Simulation summary

Within DFT-r2SCAN, monoclinic (P21/c) ZrO2 with Y on 12.5% of the cation sites, Ge on 6.25% of the cation sites and compensating vacancies on 3.12% of the O sites (stress-free, one quasi-random Zr26Y4Ge2O62 cell) (remark: not checked against measurements; the polar phase is strongly distorted) is found to have an energy relative to the polar Pca21 phase of -10.5 meV per formula unit.
Within DFT-r2SCAN, Eu-doped m-Hf0.5Zr0.5O2 (P21/c), 12.5 cat% Eu, with 3.12% compensating O vacancies (fully relaxed, single Hf14Zr14Eu4O62 SQS) (remark: not checked against measurements) is found to have an energy relative to the polar Pca21 phase of -25.3 meV per formula unit.
the P21/c monoclinic phase of Hf0.5Zr0.5O2 with Al dopants on 9.38% of cation sites and V co-dopants on 9.38% (fully relaxed, single Hf13Zr13Al3V3O64 SQS) was studied in HSE06 on r2SCAN+rVV10 geometries (remark: not checked against measurements), where its energy relative to the polar Pca21 phase equals -69.6 meV per formula unit.
the P21/c monoclinic phase of HfO2 with Mg dopants on 3.12% of cation sites and Mo co-dopants on 3.12% (fully relaxed, single Hf30MgMoO64 SQS) was studied in DFT-r2SCAN (remark: not checked against measurements), where its energy relative to the polar Pca21 phase equals -59.0 meV per formula unit.
HfO2 + 6.25 at.% Sc + 6.25 at.% V (cation basis), orthorhombic Pbca, antipolar (fully relaxed, single Hf28Sc2V2O64 SQS) was studied in DFT (LDA) (remark: not checked against measurements), where its energy relative to the polar Pca21 phase equals -12.8 meV per formula unit.
the P21/c monoclinic phase of ZrO2 with Ba dopants on 3.12% of cation sites and Mo co-dopants on 3.12% (fully relaxed, single Zr30BaMoO64 SQS) was studied in DFT (LDA) (remark: not checked against measurements), where its energy relative to the polar Pca21 phase equals -29.1 meV per formula unit.
P21/c monoclinic Hf0.5Zr0.5O2 in which Se occupies 1.56% of the anion sites (fully relaxed, single Hf16Zr16O63Se SQS) was studied in HSE06 on r2SCAN+rVV10 geometries (remark: not checked against measurements), where its energy relative to the polar Pca21 phase equals -65.7 meV per formula unit.
tetragonal (P42/nmc) Hf0.75Zr0.25O2 with Ge on 3.12% of the cation sites (stress-free, one quasi-random Hf23Zr8GeO64 cell) was studied in DFT-r2SCAN (remark: the same calculation in r2SCAN+rVV10 missed its lab check), where its energy relative to the polar Pca21 phase equals 36.0 meV per formula unit.
Eu-doped m-HfO2 (P21/c), 6.25 cat% Eu, with 1.56% compensating O vacancies (fully relaxed, single Hf30Eu2O63 SQS) was studied in DFT-PBEsol (remark: not checked against measurements), where its energy relative to the polar Pca21 phase equals -46.1 meV per formula unit.
Within DFT-r2SCAN, the tetragonal polymorph of Hf0.5Zr0.5O2 (P42/nmc) with 6.25% of its cation sites taken by Y and 3.12% by W (fully relaxed, single Zr15Hf14Y2WO64 SQS) (remark: the same calculation in r2SCAN+rVV10 missed its lab check) is found to have an energy relative to the polar Pca21 phase of 30.1 meV per formula unit.
Within HSE06 on r2SCAN+rVV10 geometries, t-ZrO2:Ho (P42/nmc) with 12.5% Ho on the cation sublattice and 3.12% charge-compensating V_O on the O sublattice (fully relaxed, single Zr28Ho4O62 SQS) (remark: the same calculation in r2SCAN+rVV10 missed its lab check; a more distorted form of the stress-free polar phase is lower) is found to have an energy relative to the polar Pca21 phase of -41.7 meV per formula unit.
Within DFT-r2SCAN, t-Hf0.25Zr0.75O2:Ba (P42/nmc) with 3.12% Ba on the cation sublattice and 1.56% charge-compensating V_O on the O sublattice (fully relaxed, single Zr24Hf7BaO63 SQS) (remark: the same calculation in r2SCAN+rVV10 missed its lab check) is found to have an energy relative to the polar Pca21 phase of 32.2 meV per formula unit.